Computed values

At the r2SCAN on PBEsol geometries level, fluorine atoms randomly occupying carbon lattice sites in tantalum(IV) carbide (Fm3̄m) (12.0 per 100 lattice sites, or 24% of the C sites) (remark: the lattice partly rebuilt itself on relaxing) shows a rough share of the projected density of states at the Fermi level (on Ta) of 90 %, a rough share of the projected density of states at the Fermi level (on C) of 8 % and a rough share of the projected density of states at the Fermi level (on F) of 2 %.

At the r2SCAN with HSE06 band edges level, cobalt on the lithium site in ferroelectric lithium metatantalate (R3c) (in the growth that favours it most, with chemical potentials relative to the elements of 0 eV for Co and -2.55 eV for Li) (remark: not checked against measurements) shows a formation energy with Fermi level at valence band top (charge +4) of -7.87 eV, a formation energy with Fermi level at valence band top (charge +3) of -7.06 eV, a formation energy with Fermi level at valence band top (charge +2) of -5.71 eV, a formation energy with Fermi level at valence band top (charge +1) of -3.23 eV, a formation energy with Fermi level at valence band top (charge 0) of 0.86 eV and a formation energy with Fermi level in mid gap of -0.52 eV.

According to CCSD(T)//ωB97X-D3(BJ), gaseous CoCl2(NHMe2) (name: dichloro(dimethylamine)cobalt) (remark: not checked against measurements) has a vertical ionization energy of 9.24 eV, an adiabatic ionization energy of 8.92 eV, a vertical electron affinity of 1.24 eV, an adiabatic electron affinity (the anion is in loosely held pieces) of 1.37 eV and an anion vertical detachment energy (the anion is in loosely held pieces) of 2.92 eV.

At the LAK on r2SCAN geometries level, an O atom (bonded to 1 In and 3 Zn at 1.91 to 2.05 Å) in amorphous InGaZnO_x (In/Ga/Zn molar ratio 5/1/6) (defect-free, quenched sample 7) (remark: such values missed their lab check; a learned potential made the glass) shows a quadrupole coupling C_Q of ¹⁷O of -2.78 MHz.

According to GGA-PBEsol, the band of the antisymmetric stretch of H bonded to two B (one mode per cell) at the reacting site after the step N-H* + B2H6 → N-B2H5* + H2 on β-Si3N4(0001) with 6.0 NH2 and 6.0 NH per nm² (1.5 nm² cell) (remark: such values missed their lab check in r2SCAN+rVV10; the product may have lower forms) has a harmonic wavenumber of 1679 cm-1.

At the r2SCAN molecular dynamics level, the recoil ejection of Mo from the surface of O-doped ML MoS₂, 8.6 nm⁻² of O on S sites (kick along the outward normal to the Mo atom, which has 3 Mo-S and 3 Mo-O bonds to the surface and lies 1.63 Å below the highest atom, 1.40 nm² cell at 0 K) (remark: not checked against measurements; it probably has to squeeze past another atom; from the kinematics of one elastic head-on hit from behind, so not a sputtering threshold) shows a minimum He ion energy to give the threshold recoil of 101 eV, a minimum Ne ion energy to give the threshold recoil of 27.1 eV, a minimum Ar ion energy to give the threshold recoil of 18.7 eV, a minimum Kr ion energy to give the threshold recoil of 15.6 eV, a minimum Xe ion energy to give the threshold recoil of 15.9 eV and a minimum electron energy to give the threshold recoil of 467 keV.

At the HSE06 level, a pair made of a substitutional sulfur impurity and a substitutional indium impurity in elemental silicon (charge 0, spin 1/2, about C3v symmetry, nucleus: S with 3 Si at 2.38 to 2.39 Å and 1 In at 2.69 Å, part of the defect, 2.38 Å from the atom with the most spin) (remark: probably depends on the cell's size) shows a quadrupole coupling eQVzz/h of ³³S of 16.0 MHz, a field-gradient asymmetry η of 0.00, a net spin on the atom (in its Voronoi cell) of 0.044 electrons, a net s spin on the atom (in its PAW sphere) of 0.044 electrons, a net p spin on the atom (in its PAW sphere) of -0.012 electrons and a net d spin on the atom (in its PAW sphere) of 0.003 electrons.

At the HSE06 level, a pair made of chlorine on the oxygen site and calcium on the aluminum site in alpha-aluminum(III) oxide (R3̄c) (in its lowest form at each charge) (remark: the supercell may bias an open shell's anisotropy; not checked against measurements) shows a change in formation energy at a hydrostatic volume change of -1.5% (charge +2, Fermi level at the valence band top) of 586 meV, a change in formation energy at a hydrostatic volume change of +1.5% (charge +2, Fermi level at the valence band top) of -580 meV, a change in formation energy at -2% biaxial strain in the (001) plane (charge +2, Fermi level at the valence band top) of 1364 meV, a change in formation energy at +2% biaxial strain in the (001) plane (charge +2, Fermi level at the valence band top) of -928 meV, a change in formation energy at -1% strain under uniaxial stress along [100] in the most favourable orientation (charge +2, Fermi level at the valence band top) of 174 meV and a change in formation energy at +1% strain under uniaxial stress along [100] in the most favourable orientation (charge +2, Fermi level at the valence band top) of -207 meV.